Computed values

With ωB97M(2)//PBE0-D3(BJ), we obtain for the gas-phase reaction MoOF3 → MoOF2 + F a reaction enthalpy at 298 K of 451.4 kJ/mol.
With HSE06 on r²SCAN geometries, we obtain for an O atom (bonded to 3 Ga; 3.33 Å from the defect) at interstitial H (charge +1; as a hydroxyl; nearest metals Ga at 2.3 Å, Ga at 2.4 Å, Ga at 2.5 Å, Ga at 2.8 Å and Ga at 3.4 Å) in amorphous In-Ga oxide (In:Ga = 1:5) (remark: such values missed their lab check; a learned potential made the glass; includes a lasting rearrangement of the glass) a quadrupole coupling C_Q of ¹⁷O of 5.45 MHz.
With transition-state theory on optB88-vdW//r²SCAN+rVV10 (no better than guessing on published processes), we obtain for the initial uptake of tetrakis(dimethylamido)hafnium after the inhibitor aniline (100 Pa; a full layer wherever it stays) on bare W(110) versus amorphous Si2N2O with 1.7 NH2, 3.4 OH and 3.4 NH per nm² (precursor at 10 Pa) (remark: r2SCAN+rVV10 missed its lab check on sticking probabilities; first steps on ideal surfaces, not a film's selectivity; one patch of a glass that a learned potential made; the slab has a lower form; this approach missed its lab check on selectivity; uptake on W(110) is rough) a log10 of the uptake rate on W(110) over that on Si2N2O (150 °C) of -4.1, a log10 of the uptake rate on W(110) over that on Si2N2O (250 °C) of -4.5 and a log10 of the uptake rate on W(110) over that on Si2N2O (350 °C) of -3.4.
With optB88-vdW//rev-vdW-DF2, we obtain for H$_{2}$ on the (110) surface of molybdenum precovered with 1.7 (CH$_{3}$)$_{3}$CN species per nm² (slab cell with a surface area of 1.75 nm²) (remark: the same calculation in rev-vdW-DF2 missed its lab check on clean surfaces) an adsorption energy (negative if bound) of -0.34 eV.
With r²SCAN+rVV10, we obtain for NH$_{3}$ on AlN(10-10) where each outermost Al holds one NH$_{2}$ and each outermost N holds one H (molecular adsorption, coverage 1.08 nm⁻²) a deformation energy of the surface of 0.04 eV, a deformation energy of the adsorbate of 0.00 eV, an interaction energy of the deformed adsorbate and surface of -0.40 eV, a nonlocal dispersion term of the adsorption energy of -0.11 eV, a zero-point energy change on adsorption of 0.06 eV and a highest harmonic wavenumber of the adsorbate of 3577 cm-1.
With DFT (LDA), we obtain for orthorhombic Pbca (antipolar) ZrO$_{2}$ doped with Ta at a 12.5% cation-site fraction, charge balanced by cation vacancies at a 3.12% cation-site fraction (σ = 0, single SQS configuration, Zr$_{27}$Ta$_{4}$O$_{64}$) (remark: not checked against measurements) an energy relative to the polar Pca21 phase of -12.1 meV per formula unit.
With r²SCAN + T-matrix and Boltzmann transport, we obtain for H on As's site in zinc-blende InAs (space group F-43m) (charge +2, H relaxed off the site, like an interstitial beside a vacancy, no free-carrier scattering, 1e20 defects/cm³) (remark: this method missed its lab check on dopants that give free carriers; the defect's scattering is probably a little low; the host's gap nearly or wholly closes in this functional) a lattice thermal conductivity at 200 K of 11.2 W/(m K), a lattice thermal conductivity at 400 K of 6.83 W/(m K) and a lattice thermal conductivity at 600 K of 4.99 W/(m K).
With PBEsol on r²SCAN+rVV10 geometries, we obtain for Si in place of Hf at the 180° domain wall on (100) in polar orthorhombic (Pca21) Hf0.5Zr0.5O2 (with the tetragonal pattern reversed and the polar layers in register, cations ordered in planes that alternate along c, charge 0, defect at (0, 0, 0) of the non-polar parent's cell, one defect per 51 Å² of wall) (remark: not checked against measurements; the defect partly reverses its neighbours) a size of its energy difference between the two domains of 0.014 eV.
With LAK + Boltzmann transport with a constant mean free path, we obtain for the platinum indium arsenide Pt$_{8}$In$_{2}$As (space group P4/mmm) (geometry optimized at the r²SCAN level) (remark: not checked against measurements) a transverse orbital magnetoresistance Δρ/ρ (averaged over three axes, with field times mean free path at 100 T nm) of 3.3 %, a transverse orbital magnetoresistance Δρ/ρ (averaged over three axes, with field times mean free path at 1000 T nm) of 71 %, a longitudinal orbital magnetoresistance Δρ/ρ (averaged over three axes, with field times mean free path at 100 T nm) of 1.5 % and a longitudinal orbital magnetoresistance Δρ/ρ (averaged over three axes, with field times mean free path at 1000 T nm) of 20 %.
Calculations on the electron-induced dipolar dissociation of gaseous ZnFCl into F⁻ and ZnCl⁺ with ωB97M-V//ωB97X-D3(BJ) (remark: not checked against measurements) yield a thermochemical threshold energy at 0 K of 10.70 eV.
Calculations on the reaction SiH2Cl* + H* → SiH2* + HCl(g) (elimination from an adsorbed fragment; the group's Cl leaves with the other site's H) at neighbouring atoms of two dimers in one row (Ge-SiH2Cl and Ge-H) on otherwise H-covered Ge(001)-2×1 (2.56 nm² cell) with rev-vdW-DF2//r²SCAN+rVV10 (remark: not checked against measurements; the path's product lies well above the lowest) yield a reaction energy (to the separated products) of 2.53 eV, a reaction energy (to the adsorbed products, before desorption) of 2.21 eV and a desorption energy of the gaseous product of 0.32 eV.
Calculations on the reaction acac* → CH$_{3}$CCHC(CH$_{3}$)O* + O* on Al/Ir-terminated IrAl(110) (acac: acetylacetonate) with optB88-vdW//rev-vdW-DF2 (remark: not checked against measurements) yield a reaction energy (each species adsorbed separately) of -0.31 eV.
With DFT-PBEsol, we obtain for Na hopping between interstitial positions in α-quartz SiO$_{2}$ (path: the lowest for long-range travel along one line, charge +1) (remark: not checked against measurements) a migration barrier of 0.06 eV, a migration volume (positive if pressure raises the barrier) of 1.1 Å³, a slope of the migration barrier with tensile biaxial strain in the (001) plane of -4 meV/%, a slope of the migration barrier with tensile strain under uniaxial stress along [100] (minimum over orientations) of -29 meV/% and a slope of the migration barrier with tensile strain under uniaxial stress along [100] (maximum over orientations) of 12 meV/%.
With DFT (LDA), we obtain for HfO$_{2}$ in the monoclinic P21/c phase with cation-site fractions of 12.5% La and 6.25% Ti and a compensating O-site vacancy fraction of 3.12% (σ = 0, single SQS configuration, Hf$_{26}$La$_{4}$Ti$_{2}$O$_{62}$) (remark: not checked against measurements; the polar phase is strongly distorted) an energy relative to the polar Pca21 phase of -8.6 meV per formula unit.
With DFT-r2SCAN, we obtain for a Ga atom (bonded to 4 O at 1.81 to 1.89 Å) in a-GaZnO (Ga:Zn = 1:2) (defect-free, melt-quenched sample 2) (remark: such values missed their lab check; a learned potential made the glass) a quadrupole coupling C_Q of ⁷¹Ga of -7.8 MHz and a field-gradient asymmetry η of 0.61.
Calculations on a C atom (in C11H24HfN3, which has no bond to the surface; bonded to H, 2 C and Hf; one of 5 alike) of reacted HfCp(NMe2)3 (turned into C11H24HfN3 (with H from the slab, with no bond to the surface)) on Ru(0001) with one fcc-bound H atom per top-layer Ru atom (0.99 nm⁻² coverage) with r²SCAN ΔSCF on r²SCAN+rVV10 geometries (remark: its lab check passed, but had no case like this; other products may be lower; the hole is probably overscreened in this small cell; a charge-transfer final state, so the main line may lie higher) yield a core-level C 1s binding energy (from the Fermi level, calibrated to one measured line) of 285.76 eV.
With HISS, we obtain for a carbon divacancy in 4H-SiC (space group P6$_{3}$mc) (on two quasi-cubic C lattice sites, total spin moment 1 μB in the +1 charge state and 0 μB in the 0 charge state) (remark: from an extrapolated curve; such barriers missed their lab check, and real ones can be far lower) a classical capture barrier from the configuration-coordinate curves (electron capture at charge +1) of 0.64 eV and a classical capture barrier from the configuration-coordinate curves (hole capture at charge 0) of 2.30 eV.
With LAK on r²SCAN geometries, we obtain for an O atom (neighbours Zn at 1.90 Å (which has 4 O), Zn at 1.98 Å (3 O), Zn at 2.01 Å (4 O), In at 2.36 Å (6 O); 3.77 Å from the defect) at an O vacancy holding one H (charge 0; as H on metal; the missing O was bonded to 1 In and 3 Zn; nearest metals Zn at 2.0 Å, Zn at 2.2 Å, Zn at 2.3 Å, In at 2.4 Å and Zn at 2.7 Å) in a-InZnO (In:Zn = 1:2) (remark: not checked against measurements; a learned potential made the glass; it may ionize in a larger cell; this form is never the stable one in HSE06) an isotropic ¹⁷O hyperfine coupling of -58.6 MHz, a principal ¹⁷O hyperfine value (smallest in size) of -46.5 MHz, a principal ¹⁷O hyperfine value (middle in size) of -46.7 MHz and a principal ¹⁷O hyperfine value (largest in size) of -82.7 MHz.
Calculations on wurtzite Al$_{0.75}$Sc$_{0.25}$N with 16.7% Ga on the cation sublattice ((0001) film, -2% biaxial strain, one Al$_{28}$Sc$_{12}$Ga$_{8}$N$_{48}$ SQS) with r²SCAN+rVV10 yield a volume per cation site of 22.30 Å³, a c/a ratio of 1.627, a mean internal parameter u of 0.3799 and a mean in-plane stress (positive if tensile) of -7.5 GPa.
With PW6B95-D3(BJ)//ωB97X-D3(BJ), we obtain for the reactant complex of the gas-phase abstraction Ir(MeCp)(cod) + OH → Ir(cyclo[CH2CH2CHCHCH2CHCHCH])(MeCp) + H2O (doublet; cod: 1,5-cyclooctadiene) (remark: not checked against measurements) an enthalpy at 298 K relative to the separated reactants of -63.2 kJ/mol.
With PBE0-D3(BJ)//ωB97X-D3(BJ), we obtain for the gas-phase dissociative ionization e⁻ + PhNO2 → C6H4NO2⁺ (SMILES O=[N+]([O-])c1[c]cccc1) (rearranged) + H + 2 e⁻ (parent molecule: nitrobenzene) a thermochemical threshold energy at 0 K of 12.31 eV.
With RPBE on rescaled r²SCAN geometries, we obtain for a free-standing (110) nanofilm (thickness 0.45 nm) of W (space group Im-3m) (thickness of 2 atomic planes) a density of states at the Fermi level of 0.959 states/(eV atom).
Calculations on W on Si's site in diamond cubic Si (space group Fd-3m) (in its lowest form at each charge) with DFT-r2SCAN yield a relaxation volume (charge 0) of 6.2 Å³, a slope of the formation energy with tensile biaxial strain in the (001) plane (charge 0) of -47 meV/% and a slope of the formation energy with tensile strain under uniaxial stress along [110] (charge 0) of -22 meV/%.
With DFT-r2SCAN, we obtain for an O atom (bonded to 1 In and 2 Ga at 1.85 to 2.09 Å) in a-InGaZnO$_{4}$ (defect-free, melt-quenched sample 7) (remark: such values missed their lab check; a learned potential made the glass) a quadrupole coupling C_Q of ¹⁷O of 7.09 MHz and a field-gradient asymmetry η of 0.02.